Computed values

* SnZrHf(100) surface (space group Pnma, orthorhombic), 11.7 Å film: DFT-r2SCAN γ<sub>surf</sub> 1.72 J m⁻²
* δ-lithium aluminate(110) surface, 9.6 Å film: DFT-HSE06 γ<sub>surf</sub> 2.09 J m⁻²
* Heusler AlCo<sub>2</sub>Zr(110) surface, 10.6 Å film: rVV10 (remark: doubtful: it includes the strain energy of another functional's geometry) γ<sub>surf</sub> 2.08 J m⁻²
* PtCaSi(010) surface (space group Pnma, orthorhombic), 4.3 Å film: DFT-HSE06 (remark: doubtful: it includes the strain energy of another functional's geometry) γ<sub>surf</sub> 0.88 J m⁻²
* Ti<sub>2</sub>CoS<sub>4</sub>(001) surface (space group C2/m, monoclinic), 10.2 Å film: SevenNet-l3i5 (machine-learned potential) γ<sub>surf</sub> 1.31 J m⁻²
* TiSc<sub>4</sub>As<sub>5</sub>(110) surface (space group I4/m, tetragonal), 11.9 Å film: PET-OMat-S (machine-learned potential) γ<sub>surf</sub> 1.02 J m⁻²
* Zn<sub>3</sub>Zr<sub>2</sub>(100) surface (space group Fdd2, orthorhombic), 4.6 Å film: r²SCAN+SOC (remark: doubtful: it includes the strain energy of another functional's geometry) γ<sub>surf</sub> 1.66 J m⁻²
* Na2InGaSe4 (space group I-4), (100) surface, 13.4 Å film: DFT-HSE06 γ<sub>surf</sub> 0.41 J m⁻²
* CsTiSeS2 (space group P-1), (100) surface, 10.8 Å film: AM05 (remark: doubtful: it includes the strain energy of another functional's geometry) γ<sub>surf</sub> 0.26 J m⁻²
* P4N6O (space group Pnnm), (010) surface, 10.3 Å film: BLYP (remark: doubtful: it includes the strain energy of another functional's geometry) γ<sub>surf</sub> 0.98 J m⁻²
* WRh8 (space group I4/mmm), (110) surface, 11.4 Å film: r²SCAN+D3(BJ) γ<sub>surf</sub> 3.00 J m⁻²
* SnTl<sub>2</sub>HgI<sub>4</sub>(010) surface (space group C2/m, monoclinic), 9.3 Å film: DFT-HSE06 γ<sub>surf</sub> 0.09 J m⁻²